Calculated properties

crystal  symmetry  system  theory  remark  result
NbCo3  -  thin (0001)-oriented layer, ≈14 Å thick, Co → Ir substitution at the outermost Co sites  DFT (LDA)  -  workfunction 5.21 eV
RbH2OF  Pnma  (010) surface, 6.2 Å film  vdW-DF3-opt2  doubtful: it includes the strain energy of another functional's geometry  specific surface energy 0.34 J m⁻²
K2LaO6At  Fm-3m  -  DFT-PBEsol  -  shear modulus (VRH average) 52.52 GPa; E_VRH 135.1 GPa; elastic modulus C11 228.2 GPa; elastic modulus C12 44.02 GPa; elastic modulus C44 35.40 GPa
Hf4GePN2  P-6m2  (11-20) surface, 6.6 Å film  DFT-r2SCAN  -  specific surface energy 1.87 J m⁻²
Zr5P2Se4  C2/m  neutral Se vacancy (6-fold site), 33-atom cell, from the pure elements  PET-OMAD-S (machine-learned potential)  doubtful: it includes the strain energy of another functional's geometry  energy of formation 4.02 eV
MnFe2ZnN  P4/mmm  -  optB86b-vdW+SOC  -  magnetization M 1.16 Bohr magnetons per atom
Ba2Mn2AlIn5  I4/mmm  -  DFT-HSE06  not the ground state; doubtful  bulk modulus B0 20 GPa
In3Al2P3Sb2  Cm  neutral phosphorus-on-aluminum antisite defect (next to 4 Sb), 30-atom supercell  B1WC  -  theoretical width of the largest electronic gap close to EF 0.593 eV; theoretical electronic gap between occupied and empty levels 0.593 eV
Ca2MnI6  R-3  -  PBEsol+DMFT  -  largest persistent d-electron local moment in the paramagnet 4.874 μB; max. d-shell μ_inst 4.887 μB
AgAuCu2In8  I4/mmm  -  optB88-vdW  doubtful: it includes the strain energy of another functional's geometry  E_form -0.03 eV atom⁻¹
Ga2AlAsTe3  Cm  (010) surface, 6.1 Å thick  DFT-HSE06  -  theoretical minimum vertical band gap 0.655 eV
gamma-TiAl  P4/mmm  Rh substituting for Ti, 12.5% Rh  DFT-r2SCAN  -  lattice parameter a 2.822 Å; length of lattice vector c 3.954 Å; mean dopant–neighbour distance over the 12 closest atoms 2.796 Å; relative change in volume per atom -1.913 %